DFT results

Within r²SCAN+rVV10, a wurtzite Al0.86Sc0.14N(0001) film sandwiched between Nb-terminated NbN(111) electrodes under short-circuit conditions (thickness: 8 cation planes, alloy ordering: zigzag chains of the minority cation, electrodes: B1 NbN strained to the film, model: abrupt, single-domain, interface: the one P points to) (remark: not checked against measurements) is found to have a number of contacts per unit area between film Sc and electrode Nb atoms of 4.9 per nm², a min. contact length (film Sc to electrode Nb) of 2.86 Å and a ⟨d⟩ of Sc(film)–Nb(electrode) contacts of 3.34 Å.